## a-InGaZnO4 (cooling rate 270 K/ps), Ga atom (bonded to 4 O; 3.29 Å from the defect) at an O vacancy holding one H (charge +1; as H on metal; the missing O was bonded to 2 In and 1 Zn; nearest metals Zn at 1.9 Å, In at 2.1 Å, In at 2.3 Å, Ga at 3.2 Å and Ga at 3.3 Å)
r2SCAN meta-GGA results
remark: such values missed their lab check; a learned potential made the glass
quadrupole coupling C_Q of ⁷¹Ga: 18.0 MHz
field-gradient asymmetry η: 0.78

## amorphous Ga2O3, Ga atom (bonded to 5 O at 1.88 to 2.17 Å), defect-free, quenched sample 3
LAK on r²SCAN geometries results
remark: such values missed their lab check; a learned potential made the glass
quadrupole coupling C_Q of ⁷¹Ga: 13.8 MHz